crystal  space group  case  theory  remark  result
CaMgIn  P4/nmm  -  r²SCAN+SOC  doubtful  near-Fermi-level density of states (DOS, window half-width ≈ 0.2 eV) 0.394 states/eV per atom
hexagonal RhPdAs  P6̄2m  (101̄0)-oriented surface, 5.6 Å film  r²SCAN+D3(BJ)  -  near-Fermi-level density of states (DOS, window half-width ≈ 0.2 eV) 0.413 states/eV per atom
rhombohedral Al₂AsSb  R3̄m  (010)-oriented surface, 9.5 Å film  optB88-vdW  doubtful  near-Fermi-level density of states (DOS, window half-width ≈ 0.2 eV) 0.382 states/eV per atom
NbRh  -  film, in (001) orientation,, about 11 Å thick, with Zr for the outermost Nb  r2SCAN  -  near-Fermi-level density of states (DOS, window half-width ≈ 0.2 eV) 0.819 states/eV per atom
tetragonal ZrPd₅Zn₄  P4/mmm  -  BEEF-vdW  -  near-Fermi-level density of states (DOS, window half-width ≈ 0.2 eV) 0.463 states/eV per atom
orthorhombic molybdenum disilicide  Pnma  (001)-oriented surface, 4.2 Å film  LDA  -  near-Fermi-level density of states (DOS, window half-width ≈ 0.2 eV) 0.475 states/eV per atom
AuAgIn  I4mm  (110) surface, 15.2 Å film  optB86b-vdW  -  near-Fermi-level density of states (DOS, window half-width ≈ 0.2 eV) 0.302 states/eV per atom
trigonal Cu₂Al  P3̄m1  (101̄0)-oriented surface, 10.7 Å film  PBEsol  -  near-Fermi-level density of states (DOS, window half-width ≈ 0.2 eV) 0.337 states/eV per atom
orthorhombic FePd₃Cu  Cmcm  (001)-oriented surface, 5.8 Å film  r2SCAN  -  near-Fermi-level density of states (DOS, window half-width ≈ 0.2 eV) 0.568 states/eV per atom; spin polarization near EF -56.37 %; maximum site-projected spin moment 3.475 μ_B
orthorhombic TiTa₂Ge₆  C222  (001)-oriented surface, 6.7 Å film  PBEsol  -  near-Fermi-level density of states (DOS, window half-width ≈ 0.2 eV) 0.915 states/eV per atom
orthorhombic CaCuIn₂  Cmcm  (010)-oriented surface, 5.3 Å film  BLYP  doubtful: the average over energy may be far from the value at the Fermi level itself, and can even change the other way  near-Fermi-level density of states (DOS, window half-width ≈ 0.2 eV) 0.600 states/eV per atom
rhombohedral BaMgCu₂  R3̄m  (112̄0)-oriented surface, 9.0 Å film  LDA  -  near-Fermi-level density of states (DOS, window half-width ≈ 0.2 eV) 0.591 states/eV per atom